Relaxed structures from a DFT study of the aqueous cleavage of the Ta-O bond of TaO(OH)2-OTaO(OH)2 (a cluster model of Ta2O5) by OH⁻; no further explicit waters, hydrolysis

They can include metastable forms and fragments. Learned potentials proposed many of the starting structures.

The reactants' complex (5 H, 8 O and 2 Ta atoms, charge -1, singlet), relaxed in B3LYP-D4 in a continuum of water:
15
pbc="F F F"
O 1.679 -1.845 0.228
Ta 0.233 -1.757 -0.796
O 0.729 -1.649 -2.665
O -0.916 -3.285 -0.484
O -0.635 -0.181 -0.272
Ta -0.57 1.462 0.951
O -0.026 3.223 1.664
O -1.894 1.074 2.077
O 1.138 0.698 1.628
O -1.281 2.416 -0.664
H 1.644 -1.609 -2.983
H -0.742 -3.965 0.185
H 0.713 3.711 1.271
H 1.453 -0.159 1.281
H -1.527 1.867 -1.421

The products' complex (5 H, 8 O and 2 Ta atoms, charge -1, singlet), relaxed in B3LYP-D4 in a continuum of water:
15
pbc="F F F"
O -0.372 0.521 -2.011
Ta -1.077 1.404 -0.593
O -2.157 2.946 -1.127
O -2.123 0.223 0.309
O 0.391 1.918 0.577
Ta 0.954 -1.863 0.553
O 1.737 -3.4 0.94
O -0.869 -1.963 1.129
O 1.018 -1.633 -1.347
O 1.831 -0.361 1.421
H -2 3.393 -1.973
H 0.981 1.225 0.947
H -1.425 -1.162 0.859
H 0.506 -0.829 -1.683
H 2.606 -0.418 2
